Calculated properties

Within r2SCAN, interstitial C in 4H-SiC [P63mc] (in its lowest form at each charge) (remark: not checked against measurements) is found to have a lowest eigenvalue of the elastic dipole tensor in charge state +2, with the Fermi level at the VBM (positive for lattice expansion) of 8.5 eV, a P_2 (principal elastic dipole components ordered P_1 ≤ P_2 ≤ P_3, positive = expansive), q = +2, E_F = E_VBM of 15.8 eV and a largest elastic dipole eigenvalue at charge +2, Fermi energy at the valence-band maximum (positive if the lattice expands) of 24.3 eV.
The v_In–Al_Zn pair in ZnGaInO4 [P2/m] (chemically ordered cations, lowest-energy relaxed structure in each charge state) was studied in DD-r2SCAN (remark: not checked against measurements), where its lowest eigenvalue of the elastic dipole tensor in charge state -2, with the Fermi level at the VBM (positive for lattice expansion) equals -7.6 eV, its P_2 (principal elastic dipole components ordered P_1 ≤ P_2 ≤ P_3, positive = expansive), q = -2, E_F = E_VBM equals -4.3 eV and its largest elastic dipole eigenvalue at charge -2, Fermi energy at the valence-band maximum (positive if the lattice expands) equals -3.4 eV.
The v_O–v_O pair in ferroelectric orthorhombic HfO2 (most stable geometry for each charge state) was studied in DD-r2SCAN (remark: the pair may not be bound; a doubtful electronic state; not checked against measurements), where its lowest eigenvalue of the elastic dipole tensor in charge state +2, with the Fermi level at the VBM (positive for lattice expansion) equals -2.9 eV, its P_2 (principal elastic dipole components ordered P_1 ≤ P_2 ≤ P_3, positive = expansive), q = +2, E_F = E_VBM equals -1.5 eV and its largest elastic dipole eigenvalue at charge +2, Fermi energy at the valence-band maximum (positive if the lattice expands) equals 1.2 eV.
Within r2SCAN, a Ge_Ti center in C54-TiSi2 (remark: not checked against measurements) is found to have an algebraically smallest eigenvalue of P_ij, the elastic dipole tensor (positive if the crystal expands) of -0.4 eV, a second-largest principal component of the elastic dipole tensor (positive if the defect expands the lattice) of 3.9 eV and a highest principal component of the elastic dipole tensor, P_max (positive for expansion of the host) of 13.2 eV.